Task: estimate the harmonic transition-state theory on optB88-vdW//rev-vdW-DF2 result for the CH2C(O)CHCO* fragmentation step giving CH2C(CH)O* + CO* on an Ni(111) slab (remark: the same calculation in rev-vdW-DF2 missed its lab check on barriers).
Answer: decadic logarithm of the forward rate coefficient in s⁻¹ at 200 °C 7.3, decadic logarithm of the forward rate coefficient in s⁻¹ at 300 °C 8.4, decadic logarithm of the forward rate coefficient in s⁻¹ at 400 °C 9.2 and log10 of the reverse reaction rate per site in s⁻¹ at unit coverages and 300 °C 3.5

Q: What does harmonic transition-state theory on r2SCAN+rVV10//rev-vdW-DF2 give for the reaction Al(C2H5)(acac)* → Al(acac)* + C2H5* on Al-terminated θ-CuAl2(001) (acac: acetylacetonate) (remark: the same calculation in rev-vdW-DF2 missed its lab check on barriers)?
A: The decadic logarithm of the forward rate coefficient in s⁻¹ at 200 °C is -0.7, the decadic logarithm of the forward rate coefficient in s⁻¹ at 300 °C is 1.7 and the decadic logarithm of the forward rate coefficient in s⁻¹ at 400 °C is 3.4.

Task: estimate the harmonic transition-state theory on r2SCAN+rVV10//rev-vdW-DF2 result for Mo(321): C2H2* → 2 CH* (remark: the same calculation in rev-vdW-DF2 missed its lab check on barriers).
Answer: decadic logarithm of the forward rate coefficient in s⁻¹ at 200 °C -0.5, decadic logarithm of the forward rate coefficient in s⁻¹ at 300 °C 1.9, decadic logarithm of the forward rate coefficient in s⁻¹ at 400 °C 3.7, log10 of the reverse reaction rate per site in s⁻¹ at unit coverages and 300 °C 1.9 and log10 of the fraction of gas-phase collisions with the surface that lead to reaction at 300 °C 0.0

Q: What does harmonic transition-state theory on r2SCAN+rVV10//rev-vdW-DF2 give for the reaction CoO(Cp)* → CoO* + (Cp)* on Co(0001) (remark: the same calculation in rev-vdW-DF2 missed its lab check on barriers; the saddle has no imaginary mode on a rigid slab; its magnetic state may differ from rev-vdW-DF2's; the barrier may be far too high, as the path may not begin at the reactant's lowest pose)?
A: The decadic logarithm of the forward rate coefficient in s⁻¹ at 200 °C is 6.2, the decadic logarithm of the forward rate coefficient in s⁻¹ at 300 °C is 7.4, the decadic logarithm of the forward rate coefficient in s⁻¹ at 400 °C is 8.2 and the log10 of the reverse reaction rate per site in s⁻¹ at unit coverages and 300 °C is 8.1.

Task: estimate the harmonic transition-state theory on r2SCAN+rVV10//rev-vdW-DF2 result for SiCl3CH3* → CH3* + SiCl3* on the Si-terminated TiSi(210) surface (b < c < a) (remark: the same calculation in rev-vdW-DF2 missed its lab check on barriers; a lower path, on which other bonds change too, may exist).
Answer: decadic logarithm of the forward rate coefficient in s⁻¹ at 200 °C -10.7, decadic logarithm of the forward rate coefficient in s⁻¹ at 300 °C -6.7, decadic logarithm of the forward rate coefficient in s⁻¹ at 400 °C -3.8, log10 of the reverse reaction rate per site in s⁻¹ at unit coverages and 300 °C -9.7 and log10 of the fraction of gas-phase collisions with the surface that lead to reaction at 300 °C -17.7

Task: estimate the harmonic transition-state theory on r2SCAN+rVV10//rev-vdW-DF2 result for the surface step Al(CH3)2Cl* + TaI5* → Al(CH3)2ClI* + TaI4* on the aluminum-terminated (110) face of Al3Ta (remark: the same calculation in rev-vdW-DF2 missed its lab check on barriers; close to its periodic image, so may depend on the cell's size; further bonds break past the saddle).
Answer: log10 of the forward rate coefficient in s⁻¹ per surface site at 200 °C, for unit coverages of the reactants 2.5, log10 of the forward rate coefficient in s⁻¹ per surface site at 300 °C, for unit coverages of the reactants 4.1, log10 of the forward rate coefficient in s⁻¹ per surface site at 400 °C, for unit coverages of the reactants 5.2 and log10 of the reverse reaction rate per site in s⁻¹ at unit coverages and 300 °C -3.3

Q: What does harmonic transition-state theory on r2SCAN+rVV10//rev-vdW-DF2 give for the reaction CH2N* → CH2* + N* on Al-terminated Al3Ti(110) (remark: the same calculation in rev-vdW-DF2 missed its lab check on barriers)?
A: The decadic logarithm of the forward rate coefficient in s⁻¹ at 200 °C is 1.6, the decadic logarithm of the forward rate coefficient in s⁻¹ at 300 °C is 3.6, the decadic logarithm of the forward rate coefficient in s⁻¹ at 400 °C is 5.1 and the log10 of the reverse reaction rate per site in s⁻¹ at unit coverages and 300 °C is 0.5.

Task: estimate the harmonic transition-state theory on RPBE//rev-vdW-DF2 result for CH3CHC(O)CHCHCHC* dissociation to CH3CHC(O)CCHCHC* + H* at the (111) surface of iridium.
Answer: decadic logarithm of the forward rate coefficient in s⁻¹ at 200 °C 7.7, decadic logarithm of the forward rate coefficient in s⁻¹ at 300 °C 8.7, decadic logarithm of the forward rate coefficient in s⁻¹ at 400 °C 9.4 and log10 of the reverse reaction rate per site in s⁻¹ at unit coverages and 300 °C 8.3